When the Mg₂RuGa (10-10) surface (space group P6₃/mmc) (7.5 Å thick film) is calculated with r2SCAN+SOC, the WF is 3.44 eV. When the (101) surface of La3Cr2N6 (space group I4/mmm) (7.5 Å film) is calculated with r2SCAN meta-GGA (remark: doubtful), the WF is 3.57 eV. We ran DFT (PBEsol) on the HfPd₄Al₃ (11-20) surface (space group R-3m) (8.8 Å thick film) and found that its WF is 4.50 eV. When the point defect Se_Sn× in a sheet of Pd₅SnSe₂ (calculated in a cell of 32 atoms) is calculated with r2SCAN meta-GGA, the WF is 4.96 eV. We ran r2SCAN meta-GGA on the (001) surface of HfTaAg (space group P4/nmm) (9.6 Å film) and found that its WF is 4.16 eV. We ran r2SCAN meta-GGA on the Ti₃CoZn₂ (101) surface (space group P4/mmm) (11.5 Å thick film) (remark: doubtful) and found that its WF is 3.73 eV. When the HgBi₂ (10-10) surface (space group P-3m1) (3.9 Å thick film) is calculated with HSE06 hybrid DFT, the WF is 4.27 eV. When the (110) surface of AgCu5 (space group Amm2) (4.4 Å film) is calculated with AM05, the WF is 4.15 eV.